optB88-vdW predicts that Mg2ZnO3 (C2/m) (remark: doubtful: it includes the strain energy of another functional's geometry) has a ΔE_f of -2.58 eV per atom.
MACE-MPA-0 (machine-learned potential) predicts that RbBaSrO6Br (R3m) has a ΔE_f of -1.34 eV per atom.
PBEsol gives Y2C (diyttrium carbide) (P63/mmc) a ΔE_f of -0.30 eV per atom.
LDA predicts that Sc2Rh4Cu2B (I4/mmm) (remark: doubtful: it includes the strain energy of another functional's geometry) has a ΔE_f of -0.70 eV per atom.
RPA@r²SCAN predicts that TiAuNiAl (F-43m) has a ΔE_f of -0.44 eV per atom.
HSE06 gives SnZr3STe7 (P3m1) (remark: doubtful: it includes the strain energy of another functional's geometry) a ΔE_f of -0.90 eV per atom.
RPA@r²SCAN predicts that V2Ir3Sn (P4/mmm) has a ΔE_f of -0.36 eV per atom.
MACE-MPA-0 (machine-learned potential) gives EuCuGe3 (I4mm) a ΔE_f of -0.36 eV per atom.
WC gives Pd5Ga (P-62m) (remark: doubtful: it includes the strain energy of another functional's geometry) a ΔE_f of -0.32 eV per atom.
LDA predicts that Rb2AuCl (Fm-3m) has a ΔE_f of -1.09 eV per atom.
rev-vdW-DF2 predicts that LaNiCuGa (R3m) (remark: doubtful: it includes the strain energy of another functional's geometry) has a ΔE_f of -0.43 eV per atom.
SevenNet-l3i5 (machine-learned potential) gives Sc2O2Se (P-3m1) a ΔE_f of -2.92 eV per atom.
r2SCAN predicts that CaZrRhAl (F-43m) has a ΔE_f of -0.43 eV per atom.
HSE06 gives Hf2Ti3ZrN6 (P-3m1) (remark: doubtful: it includes the strain energy of another functional's geometry) a ΔE_f of -1.77 eV per atom.
PBEsol predicts that NaAgC2 (P4/mmm) has a ΔE_f of 0.48 eV per atom.
PET-OMAD-S (machine-learned potential) gives B4PBiSb2 (R3m) a ΔE_f of 0.40 eV per atom.